Within DFT (LDA), tetragonal IrCuPt$_4$ (I422, tetragonal) is found to have a density of states within about 0.2 eV of the Fermi level of 1.222 states/eV per atom.